V_O near the a-Al₂O₃/a-In₃GaZn₂O₈ interface (in the amorphous In₃GaZn₂O₈, 2.6 Å away from interface 1) was studied in DFT (r2SCAN) (remark: one site in one model; a metastable level in HSE06; the glass itself may hold the carrier; the same calculation in HSE06 missed its lab check), where its ε(+1/0) − E_VBM, a-In₃GaZn₂O₈ equals 1.12 eV. Within HISS, an O vacancy with added H near the interface of amorphous HfO2 on amorphous In3GaZn2O8 (0.0 Å into the amorphous HfO2 from interface 2) (remark: one site in one model; one charge is only metastable; the glass itself may hold the carrier; the passivant doesn't stay bonded at the defect; includes a wider rearrangement of the stack; the same calculation in HSE06 missed its lab check) is found to have an ε(+3/+1) − E_VBM, a-In₃GaZn₂O₈ of 3.28 eV.